Computed values

- Ca₃ZnAl₃Sn₂ (P6̄2m, no. 189), (101̄0) surface, 18.8 Å film: r²SCAN+SOC work function φ 3.15 eV
- ThSi2-type yttrium disilicide, (110) surface, 8.3 Å film: DFT-HSE06 work function φ 3.85 eV; vs expt.: YSi2 (phase not stated): work function = 3.48 eV (thermionic emission)